Calculated properties

We ran PBEsol on HSE06 geometries on Y(Hf) in monoclinic hafnium oxide (No. 14) (charge 0, spin 1/2, about C1 symmetry, nucleus: O with 3 Hf at 2.05 to 2.16 Å, 2.62 Å from the atom with the most spin) (remark: a lower, rearranged state exists) and found that its ¹⁷O A_iso is -9.42 MHz, its ¹⁷O dipolar hyperfine coupling T (A∥ = a_iso + 2T) is -16.6 MHz, its ¹⁷O NQCC is -1.46 MHz and its site spin magnetisation (Voronoi-cell integration) is 0.107 electrons. We ran PBEsol on HSE06 geometries on Si on Al's site next to a vacancy of Al in α-Al2O3 (R-3c) (charge 0, spin 1, about C1 symmetry, nucleus: O with 3 Al at 1.77 to 1.85 Å, 3.11 Å from the atom with the most spin) and found that its ¹⁷O A_iso is -8.73 MHz, its ¹⁷O dipolar hyperfine coupling T (A∥ = a_iso + 2T) is -13.2 MHz and its site spin magnetisation (Voronoi-cell integration) is 0.174 electrons. When Se on O's site in wurtzite ZnO (P63mc) (charge +1, spin 1/2, about C1 symmetry, nucleus: O with 4 Zn at 1.95 to 1.99 Å, 3.29 Å from the atom with the most spin) is calculated with HSE06, the ¹⁷O A_iso is -8.84 MHz, the ¹⁷O dipolar hyperfine coupling T (A∥ = a_iso + 2T) is -7.35 MHz, the ¹⁷O NQCC is -0.76 MHz, the asymmetry parameter η is 0.40, the site spin magnetisation (Voronoi-cell integration) is 0.043 electrons and the l = 0 projected spin population in the atom's PAW sphere is 0.001 electrons. We ran HSE06 on Ga(Ti) in rutile titanium dioxide (No. 136) (charge 0, spin 1/2, about C1 symmetry, nucleus: O with 3 Ti at 1.93 to 2.02 Å, 2.75 Å from the atom with the most spin, mean of 2 alike) and found that its ¹⁷O A_iso is -6.11 MHz, its ¹⁷O dipolar hyperfine coupling T (A∥ = a_iso + 2T) is -4.81 MHz, its ¹⁷O NQCC is 1.81 MHz, its asymmetry parameter η is 0.84, its site spin magnetisation (Voronoi-cell integration) is 0.026 electrons and its l = 0 projected spin population in the atom's PAW sphere is 0.001 electrons. When a Ga(Si)-P(Si) pair in quartz (silica) (No. 154) (charge -1, spin 1/2, about C1 symmetry, nucleus: O with 2 Si at 1.62 Å, 4.13 Å from the atom with the most spin) is calculated with HSE06 (remark: this charge is never the stable one), the ¹⁷O A_iso is -5.58 MHz, the ¹⁷O dipolar hyperfine coupling T (A∥ = a_iso + 2T) is -1.76 MHz, the ¹⁷O NQCC is -4.95 MHz, the asymmetry parameter η is 0.30, the site spin magnetisation (Voronoi-cell integration) is 0.010 electrons and the l = 0 projected spin population in the atom's PAW sphere is 0.001 electrons. We ran PBEsol on HSE06 geometries on P(Si) in hafnon (hafnium silicate) (charge -2, spin 1/2, about C1 symmetry, nucleus: O with 1 Si at 1.66 Å and 2 Hf at 2.06 to 2.30 Å, 2.88 Å from the atom with the most spin) (remark: this charge is never the stable one) and found that its ¹⁷O A_iso is -14.5 MHz, its ¹⁷O dipolar hyperfine coupling T (A∥ = a_iso + 2T) is -1.85 MHz, its ¹⁷O NQCC is 2.88 MHz and its site spin magnetisation (Voronoi-cell integration) is 0.017 electrons. When La on Hf's site in HfZrO4 (Pc) (polar orthorhombic phase, Hf and Zr in alternate (001) planes, charge +1, spin 1, about C1 symmetry, nucleus: O with 1 O at 2.08 Å, 2 Hf at 2.20 to 2.26 Å and 2 Zr at 2.21 to 2.32 Å, 6.37 Å from the atom with the most spin) is calculated with HSE06 (remark: a lower, rearranged state exists; the defect's images may have set the spin's place), the ¹⁷O A_iso is -34.7 MHz, the ¹⁷O dipolar hyperfine coupling T (A∥ = a_iso + 2T) is -32.0 MHz, the ¹⁷O NQCC is -6.17 MHz, the asymmetry parameter η is 0.25, the site spin magnetisation (Voronoi-cell integration) is 0.390 electrons and the l = 0 projected spin population in the atom's PAW sphere is 0.011 electrons. When Cu(Ga) in beta-gallium oxide (No. 12) (charge +1, spin 3/2, on the Ga site with 6 O at a mean 2.00 Å, about Cs symmetry, nucleus: O with 3 Ga at 1.86 to 2.08 Å and 1 Cu at 2.03 Å, 2.03 Å from the atom with the most spin, mean of 2 alike) is calculated with HSE06, the ¹⁷O A_iso is -15.8 MHz, the ¹⁷O dipolar hyperfine coupling T (A∥ = a_iso + 2T) is -7.77 MHz, the ¹⁷O NQCC is -2.68 MHz, the asymmetry parameter η is 0.49, the site spin magnetisation (Voronoi-cell integration) is 0.126 electrons and the l = 0 projected spin population in the atom's PAW sphere is 0.006 electrons. When O on C's site next to a vacancy of Si in 4H-SiC (P63mc) (4H polytype, charge +1, spin 3/2, on the hexagonal site of C and the quasi-cubic site of Si, about Cs symmetry, nucleus: O with 3 Si at 1.84 Å, part of the defect, 3.52 Å from the atom with the most spin) is calculated with r2SCAN on HSE06 geometries (remark: a state with opposed spins is lower; not HSE06's ground state; in a test radical the isotropic part was over 25% off the all-electron value), the ¹⁷O A_iso is -1.29 MHz and the ¹⁷O dipolar hyperfine coupling T (A∥ = a_iso + 2T) is -0.83 MHz. When Al(Si) in sinoite (disilicon dinitride oxide) (charge 0, spin 1/2, about C1 symmetry, nucleus: O with 2 Si at 1.61 to 1.64 Å, 2.72 Å from the atom with the most spin) is calculated with DD-PBE0 on HSE06 geometries, the ¹⁷O A_iso is -4.42 MHz, the ¹⁷O dipolar hyperfine coupling T (A∥ = a_iso + 2T) is -4.88 MHz, the ¹⁷O NQCC is -5.44 MHz and the site spin magnetisation (Voronoi-cell integration) is 0.025 electrons. We ran PBEsol on HSE06 geometries on Au(Ga) in IGZO (InGaZnO₄) (No. 10) (Ga and Zn ordered in rows, charge +1, spin 1/2, about Cs symmetry, nucleus: O with 2 Zn at 2.00 Å, 1 Ga at 2.10 Å and 1 Au at 2.24 Å, with the most spin) and found that its ¹⁷O A_iso is -35.8 MHz, its ¹⁷O dipolar hyperfine coupling T (A∥ = a_iso + 2T) is -61.7 MHz, its ¹⁷O NQCC is -7.63 MHz and its site spin magnetisation (Voronoi-cell integration) is 0.392 electrons. When a F(O)-V(Ge) pair in tetragonal germanium dioxide (charge -2, spin 1/2, about Cs symmetry, nucleus: O with 3 Ge at 1.87 to 1.92 Å, 2.65 Å from the atom with the most spin, mean of 2 alike) is calculated with r2SCAN on HSE06 geometries (remark: in a test radical the isotropic part was over 25% off the all-electron value), the ¹⁷O A_iso is -3.59 MHz and the ¹⁷O dipolar hyperfine coupling T (A∥ = a_iso + 2T) is -4.56 MHz.